Computed values

formula & space group & case & functional & strain energy Es [meV per atom] & mean in-plane stress (negative in compression) [GPa] \\
\hline
ScAlN2 & P4/mmm & +1.6% biaxial strain in the (001) plane & N12 & 6.615 & 6.777 \\